First-principles data

| Compound | Case | Method | Remark | Stable charge across the gap of amorphous In2O3 [e] |
|---|---|---|---|---|
| missing O atom with H added, near the boundary of amorphous HfO<sub>2</sub> on amorphous In<sub>2</sub>O<sub>3</sub> | 6.5 Å deep in a-In<sub>2</sub>O<sub>3</sub>, measured from interface 1 | DFT-r2SCAN | one site in one model; shallow levels aren't counted; the passivant doesn't stay bonded at the defect; a nearby site is lower; a lower state of another sort isn't counted; its depth differs with its charge | 3 |